{"compound": "the reaction HfCp2(NH)Cl2* → HfCp2Cl2* + NH* on Hf/N-terminated HfN(100)", "method": "harmonic transition-state theory on rev-vdW-DF2", "remark": "this method missed its lab check on barriers; only an estimate, as no saddle converged", "log10 of the forward rate constant in s⁻¹ (200 °C)": -16.4, "log10 of the forward rate constant in s⁻¹ (300 °C)": -11.2, "log10 of the forward rate constant in s⁻¹ (400 °C)": -7.5, "log10 of the backward rate constant in s⁻¹ (300 °C, per site at unit coverages)": 0.2}
{"compound": "zinc-blende GaP", "space_group": "F-43m", "system": "vacancy–H complex (Va_Ga–H_i), charge 0, spin 1, about C3v symmetry, nucleus: P with 1 H at 1.41 Å and 3 Ga at 2.36 Å, 3.94 Å from the atom with the most spin", "method": "HSE06", "net spin on the atom (in its Voronoi cell) [electrons]": 0.005, "net s spin on the atom (in its PAW sphere) [electrons]": -0.001, "net p spin on the atom (in its PAW sphere) [electrons]": 0.003, "net d spin on the atom (in its PAW sphere) [electrons]": 0.001}
{"compound": "initially bare α-MoO3(010), after replacing 7.0 O per nm² by S", "system": "1.29 nm² slab cell", "method": "rev-vdW-DF2//r2SCAN+rVV10", "remark": "the slab may be too thin", "shift of the vacuum level from the unmodified surface (against the potential deep in the slab) [eV]": -0.99}
{"compound": "Ta2C", "space_group": "P-3m1", "system": "N trapped at a vacancy of C, N next to 6 Ta", "method": "RPBE on rescaled r2SCAN geometries", "remark": "not checked against measurements", "binding energy of interstitial N to the vacancy (positive if they attract, without zero-point energy) [eV]": 2.97, "binding energy of interstitial N to the vacancy (positive if they attract, with zero-point energy from r2SCAN) [eV]": 2.98}
{"compound": "amorphous SiO2 on amorphous InGaZnO4", "system": "O atom (bonded to 1 O at 1.45 Å and 2 Ga at 2.00 to 2.15 Å; 3.5 Å from the defect's centre; 5.2 Å into the amorphous InGaZnO4 from the interface) at a Ga vacancy with added 2 H (charge +1; 2.1 Å into the amorphous InGaZnO4 from the interface) in a stack", "method": "HSE06 ΔSCF", "remark": "atoms' shifts narrowly missed their lab check; one small model of the interface; includes a wider rearrangement of the stack; an unsure alignment; atoms move off their sites", "core-level O 1s binding-energy shift (relative to the mean line inside the amorphous InGaZnO4 without the defect) [eV]": 2.93}
{"compound": "cubic BAs", "space_group": "F-43m", "system": "H in an interstitial position (H_i), charge +1, Cs symmetry, local vibrational mode: the 3rd highest of 3, in a phonon gap", "method": "r²SCAN", "remark": "less sure, as it changed much with one k-point", "share of the mode's kinetic energy (on a B 1.26 Å from the defect's H)": 0.50, "share of the mode's kinetic energy (on the defect's H)": 0.21, "share of the mode's kinetic energy (on a nearby As, the higher in share of 2 such)": 0.09, "share of the mode's kinetic energy (on a nearby As, the lower in share of 2 such)": 0.09, "share of the mode's kinetic energy (on an As 1.60 Å from the defect's H)": 0.02, "angle of the motion from a ⟨111⟩ direction (for the defect's H) [degrees]": 26}
{"compound": "ordered In0.25Al0.75As", "space_group": "P-43m", "system": "Ta in an interstitial position (Ta_i), ordered alloy", "method": "HSE06", "distance from the Ta atom to its nearest neighbour, Al (charge +2) [Å]": 2.71, "distance from the Ta atom to its nearest neighbour, Al (charge +1) [Å]": 2.62, "distance from the Ta atom to its nearest neighbour, Al (charge 0) [Å]": 2.63, "distance from the Ta atom to its nearest neighbour, Al (charge -1) [Å]": 2.60}
{"compound": "indium gallium oxide (amorphous, 1 In per 5 Ga)", "system": "Ga atom (neighbours O at 1.81, 1.87 and 1.88 Å; H at 1.62 Å; nearest metal Ga at 3.09 Å; 1.62 Å from the defect) at an O vacancy holding two H (charge +2; as one H on metal and a hydroxyl; the missing O was bonded to 1 In and 2 Ga; nearest metals Ga at 1.8 Å, Ga at 1.9 Å, In at 2.5 Å, Ga at 3.2 Å and Ga at 3.6 Å)", "method": "LAK ΔSCF on r2SCAN geometries", "remark": "not checked against measurements; a learned potential made the glass; without the cell's charged background, about 0.2 eV higher per unit of positive charge", "core-level Ga 2p binding-energy shift (relative to its element's mean in the defect-free film) [eV]": 0.59}
{"compound": "bare (100) face of TiN", "system": "C atom (bonded to 3 F, and to Ti of the surface) of intact adsorbed CF3, coverage = 0.86/nm2", "method": "r2SCAN ΔSCF on r2SCAN+rVV10 geometries", "remark": "not checked against measurements", "core-level C 1s binding-energy shift (relative to C bonded to 4 H in gaseous CH4, after adding the adsorbate-free surface's work function) [eV]": 1.49, "initial-state part of the C 1s shift (relative to C bonded to 4 H in gaseous CH4, after adding the adsorbate-free surface's work function) [eV]": 4.75, "final-state (screening) part of the C 1s shift (relative to C bonded to 4 H in gaseous CH4, after adding the adsorbate-free surface's work function) [eV]": -3.26}
{"compound": "SiO2(101) surface in the α-cristobalite phase with a silanol number of 4.9 OH/nm² (single silanols)", "system": "etch step (*O)2(*S)SiF + H(g) → (*O)2SiHF + *S• (H• breaking the Si-S back bond, from the Si side; S in place of one of the site's O neighbours), A_cell = 1.63 nm²", "method": "transition-state theory on HSE06-D3(BJ)//r2SCAN+rVV10 with a CCSD(T) cluster correction", "remark": "this method missed its lab check on barriers; a lower path may exist; semilocal DFT tends to lower or remove radicals' barriers", "log10 of the rate of crossing the barrier in s⁻¹ (from the gas at 1 Torr, per free site, 25 °C)": -6.5, "log10 of the rate of crossing the barrier in s⁻¹ (from the gas at 1 Torr, per free site, 250 °C)": -1.7, "log10 of the rate of crossing the barrier in s⁻¹ (from the gas at 1 Torr, per free site, 600 °C)": 0.8}
{"compound": "bare (110)-oriented GaAs substrate", "system": "etch step *AsH2 + *AsH → *As + AsH3(g) (AsH3 forming from AsH2 and a neighbouring AsH; once the site has reacted with 3 HBr), A_cell = 1.35 nm²", "method": "transition-state theory on RPBE//r2SCAN+rVV10", "remark": "not checked against measurements; the initial surface may have a lower form; the products lie above the transition state", "log10 of the rate constant of crossing the barrier in s⁻¹ (25 °C)": 3.5, "log10 of the rate constant of crossing the barrier in s⁻¹ (250 °C)": 7.3, "log10 of the rate constant of crossing the barrier in s⁻¹ (600 °C)": 9.4}
{"compound": "a single Co adatom on Cu(111) with Ge in a quarter of its top layer", "method": "PBEsol", "remark": "the same calculation in r2SCAN+rVV10 missed its lab check on metal adatoms; the added element's arrangement is assumed", "adsorption energy from the free atom (negative if bound) [eV]": -3.245}
{"compound": "H adsorbed on the Si-terminated (112) surface of tetragonal WSi2 with 6.4 preadsorbed I atoms per nm²", "system": "slab cell with a surface area of 1.24 nm²", "method": "RPBE//rev-vdW-DF2", "remark": "the same calculation in rev-vdW-DF2 missed its lab check on clean surfaces; the surface itself rearranges", "formation energy (against H2(g)) [eV]": -0.09, "change in adsorption energy from the clean surface (positive if weaker) [eV]": 0.43}
{"compound": "dissociation of adsorbed N2H4 into adsorbed NH2NH and H on Mo(321) with 2.4 preadsorbed Cp ligands per nm²", "system": "slab cell with a surface area of 1.67 nm²", "method": "harmonic transition-state theory on RPBE//rev-vdW-DF2", "remark": "the layer has a lower arrangement that the search missed; any barrier to entering the layer is left out", "log10 of the reaction probability per collision from the gas (300 °C, if the layer doesn't block it)": -3.1}
{"compound": "Ru(0001)/a-SiO2/Ru(0001) stack with 1.1 extra O atoms per nm²", "system": "Ru atom (bonded to 11 Ru at 2.64 to 2.73 Å and 1 Al at 2.77 Å; bonded to the added Al; 2.0 Å into the electrode from the electrode's outer plane) at Al on Ru's site (in the electrode's outer plane) in a stack", "method": "LAK ΔSCF on r2SCAN geometries", "remark": "atoms' shifts narrowly missed their lab check; one small model of the interface", "core-level Ru 3d binding-energy shift (relative to the same atom without the defect) [eV]": -0.29}
{"compound": "ordered Mg0.75Cd0.25Te", "space_group": "P-43m", "system": "Rh atom occupying a Cd lattice site (RhCd), ordered alloy", "method": "HSE06", "emission width at 300 K (hole capture at charge -1) [eV]": 0.31}